Simulation summary

- In2PAs (#115), under biaxial strain of -1% in the (100) plane: GFN1-xTB (tight binding) (remark: without LO-TO splitting) highest zone-center phonon 335 cm⁻¹
- Cd2Hg2S3Te (#156): Stillinger-Weber (force field) bulk modulus 58 GPa
- Zn2SnSiO6 (R3), +2.4% biaxial strain in the (0001) plane, other dimensions held: PBE computed smallest direct gap 1.929 eV
- ZrTa2 (#139), -1.5% uniaxial deformation along [001]: LDA volume 18.5 Å³ per atom
- Zn2SeTe (#156), +1% uniaxial deformation along [0001]: SevenNet-l3i5 (machine-learned potential) volume 26.8 Å³ per atom
- ZnMnSeS (#156), under biaxial strain of -1.6% in the (0001) plane: PBE computed band gap 0.00 eV
- Na2CO3 (C2/m), -1.2% biaxial strain in the (001) plane: PBE longest distance from Na to its first shell of neighbours 2.695 Å, strain normal to the (001) plane 1.250 %
- SnWO5 (I4mm): PBEsol formation energy -1.76 eV per atom
- Pt3Li (#221): PBEsol Poisson's ratio (Hill average) 0.300, longitudinal speed of sound in a polycrystal 4.425 km/s, transverse speed of sound in a polycrystal 2.365 km/s, elastic Debye temperature 326.2 K
- MgCdZn2S4 (#6), under biaxial strain of +3% in the (001) plane: PBEsol+D3(BJ) hole mass (harmonic mean over directions) 0.388 m_e
- Co2SiGe (#123), -1% uniaxial deformation along [110]: LDA volume 10.9 Å³ per atom
- Hf4CNS2 (P-31m): vdW-DF (remark: doubtful) density of states within about 0.4 eV of the Fermi level 0.322 states/eV per atom
- Ga2AlSbAs2 (Imm2): r²SCANh computed smallest direct gap 1.337 eV
- HfPtSn (#216): r2SCAN (remark: without LO-TO splitting) highest zone-center phonon 171 cm⁻¹
- Sn2Ge2SeTe3 (#8), +0.8% uniaxial deformation along [001]: AM05 (remark: doubtful) hole mass (harmonic mean over directions) 0.264 m_e
- InGaO3 (R3c), -0.8% biaxial strain in the (11-20) plane: r2SCAN strain normal to the (11-20) plane 0.627 %